Calculated properties

ωB97M-V/SMD//B3LYP-D4 with no outer waters predicts that Sr(C5H7O2)(H2O)6⁺ (aq) (dodecahedral, singlet, ligand bound by 2 carbonyl O; ligand, in any protonation state: acetylacetonate) has an intrinsic atomic orbital charge on Sr of 1.78 e, an intrinsic atomic orbital charge on the acetylacetonate ligand of -0.88 e, a mean intrinsic atomic orbital charge per water ligand of 0.02 e and an intrinsic atomic orbital charge on the most positive H of 0.425 e.